DFT results

When Cu8AlGe (P21) (wavelength: 633, thickness: 10) is calculated with r2SCAN, from the optical spectrum, the free-carrier plasma frequency ωp is 3.98 eV.

We ran r2SCAN+rVV10 on the (010) surface plane of monoclinic ordered CdSe1.5S0.5 (P2_1) and found that its E_surf is 0.5 J m-2.

We ran r2SCAN on orthorhombic Ba2SrOs3Ir3B6 (Cmme) and found that its incompressibility is 103 GPa.

When Na4UO5 (I4/m) is calculated with r2SCAN+rVV10, the E_f is -2.6 eV/atom. Experimentally, it has a formation enthalpy of -2456.6 kJ/mol (298.15 K, weighted average, selected value, solution calorimetry).

When the (001) surface of BeSi5C4N2 (P-4m2) is calculated with r2SCAN, the E_surf is 2.4 J m-2.

When monoclinic SrLu3AlSiO9 (P2_1/c) is calculated with r2SCAN, the average volume per atom is 13 Å^3/atom.

When alpha-molybdenum trioxide (Pnma) is calculated with r2SCAN, the E_f is -2.0 eV/atom. Experimentally, MoO3 (Pnma) has a formation enthalpy of -180 kcal/mol.

We ran r2SCAN on monoclinic Ca2Mg(CO3)3 (C2) and found that its magnetic moment per atom is 0.0 μ_B/atom.

We ran r2SCAN on trigonal NaTa2CN2 (P-3m1) and found that its ratio of the second-largest to the largest principal plasma energy is 1, its integrated solar absorptance A_sol of an optically flat surface is 57 %, its light transmittance τv of a layer of thickness 10 nm under daylight illumination is 36 %, its −ε1/ε2 at 633 nm is 0.00, its reflectivity R(λ = 633 nm) is 49 % and its reflectivity difference ΔR between polarisations at λ = 633 nm is 7 points.

We ran r2SCAN on the (102) surface of MgSb2Se2S2 (Pnma) and found that its E_surf is 0.2 J m-2.

When cubic CaLa3Te4 (Pm-3m) is calculated with r2SCAN, for the best-conducting or the mean polarisation (remark: above a zero of ε1 at 1.66 eV that is too damped to count), the lowest plasmon energy for the most conductive or the average polarisation is 9.99 eV.

We ran r2SCAN on LuGa3 (P63/mmc) and found that its lowest principal resistivity ρ_min at 300 K (phonon scattering only) is 11.43 uOhm cm, its maximum-to-minimum directional resistivity ratio is 2.35, its ρph(77 K) from Ziman's formula with r2SCAN is 3.42 uOhm cm, its r2SCAN relative temperature coefficient of the electron-phonon resistivity, d(ln ρ)/dT, at 300 K is 0.351 % per K, its r2SCAN Drude scattering time τ at 300 K is 10.7 fs and its r2SCAN plasma frequency is 4.96 eV.

When cubic Y4C3 (I-43d) is calculated with r2SCAN+rVV10, the magnetic moment per atom is 0.0 μ_B/atom.

When orthorhombic ZnAlSbSe (Pmn2_1) is calculated with r2SCAN+rVV10, the density is 4.74 g/cm^3, the ΔE vs. competing phases is 19 meV/atom and the cohesion energy is 3.25 eV/atom.

When InSnSb9 (R3m) is calculated with r2SCAN+rVV10, the hyperbolic bandwidth is 0.00 eV, the CIELAB chroma C*ab is 1, the CIE 1976 lightness (L*) is 92, the colour coordinate a* is -1, the yellowness (b*) is -1 and the lowest of the three principal plasma energies is 2.11 eV.

When Zn3HfTi2N6 (P31m) is calculated with r2SCANh (remark: without LO-TO splitting), the ω_max(Γ) is 723 cm-1.

We ran r2SCAN+rVV10 on the (010) surface of GaO(NO3) (Pca21) and found that its E_vac − E_VBM is 9.0 eV.

When orthorhombic K4BaU3O12 (Fmm2) is calculated with an independent-particle absorption spectrum (r2SCAN+rVV10, shifted to HSE06's gap), the calculated blueshift of the optical absorption onset from the electronic band gap is 0.72 eV, the double refraction for 589 nm light is 0.023 and the 589 nm refractive index is 1.90.

When cubic double perovskite strontium aluminum niobate (temperature: 600) is calculated with r2SCAN, the maximum directional lattice thermal conductivity at 600 K from the Boltzmann transport equation with r2SCAN is 4.51 W/m-K, the κL (avg., isotopically pure, 600 K, r2SCAN-BTE) is 4.52 W/m-K, the τ_4ph⁻¹/τ_tot⁻¹ for heat-carrying modes (r2SCAN-BTE, T = 600 K) is 26.0 %, the phonon mean free path at 50% cumulative lattice thermal conductivity at 600 K (BTE, r2SCAN) is 2.1 nm, the lattice thermal conductivity κa at 600 K from r2SCAN BTE calculations is 4.51 W/m-K and the κL along b at 600 K (r2SCAN, phonon BTE) is 4.51 W/m-K.

When rhombohedral HfTaCN (R-3m) is calculated with r2SCAN, for the best-conducting or the mean polarisation (remark: above a zero of ε1 at 2.83 eV that is too damped to count), the lowest plasmon energy for the most conductive or the average polarisation is 23.16 eV.

We ran r2SCAN+rVV10 on monoclinic CaCuOI2 (C2/m) (spin-unpolarized) and found that its calculated Eg (direct) is 1.12 eV.

When Ho4Sb3 (I4/mmm) is calculated with PBEsol (remark: 4f moments left out), the magnetic moment per atom is 0.0 μ_B/atom.

We ran r2SCAN on rhombohedral Ba3Lu4O9 (R32) and found that its rigidity modulus is 58 GPa and its modulus of elasticity is 150 GPa.

When monoclinic CaSnTe2 (C2/c) is calculated with r2SCAN+rVV10, the E_f is -1.1 eV/atom.

When rock-salt CaTe (Fm-3m) is calculated with r2SCANh, of the electrons alone, at long wavelengths, the birefringence is 0.000 and the refractive index is 2.375.

We ran r2SCAN+U on La2Cu2O5 (P42/m) and found that its magnetic moment per atom is 0.0 μ_B/atom.

When tetragonal SrPt2S3 (P-4m2) (temperature: 300) is calculated with Boltzmann equation in PET-MAD, on a structure that the potential relaxed and DFT didn't, the average κL at 300 K (MLIP, BTE) is 6.76 W/m-K, the lattice thermal conductivity along the most conductive direction at 300 K from the Boltzmann transport equation with a machine-learned potential is 8.34 W/m-K, the κL along the lowest-κ direction at 300 K (MLIP, BTE) is 3.61 W/m-K, the κph anisotropy ratio (max/min, 300 K, MLFF + BTE) is 2.31, the average isotopically pure lattice thermal conductivity at 300 K (BTE, machine-learning potential) is 6.81 W/m-K and the MLIP-predicted mean relative line width of the phonon modes at 300 K from the Peierls-Boltzmann equation is 1.37 %.

When Ba3MgGeN4 (Pnna) is calculated with r2SCAN, the density is 5.63 g/cm^3, the ΔE vs. competing phases is -25 meV/atom and the cohesion energy is 4.20 eV/atom.

We ran HSE06 on tetragonal TlCuO (P4_1) and found that its calculated Eg (direct) is 1.98 eV, its calculated Eg^SOC is 1.40 eV, its density is 7.23 g/cm^3 and its ΔE vs. competing phases is 9 meV/atom.

We ran at 1064 nm, r2SCAN carried to HSE06's gap by Miller's rule on La4Be5B11O27F (P1) (wavelength: 1064) and found that its largest effective nonlinear optical coefficient d_eff under phase matching at 1064 nm is 0.53 pm/V, its d_eff²/n³ for phase-matched SHG at 1064 nm is 0.05 pm²/V², its d_powder(1064 nm) is 0.82 pm/V and its maximum second-order NLO coefficient d with the second harmonic co-polarized with the 1064 nm pump is 1.26 pm/V.

When PdRe2O8 (P-4) is calculated with vdW-DF3-opt2, the magnetic moment per atom is 0.0 μ_B/atom.

We ran r2SCAN on trigonal Li24B3As3(PO4)8 (P321) and found that its calculated Kane energy parameter of the lowest vertical band-to-band transition is 3.17 eV.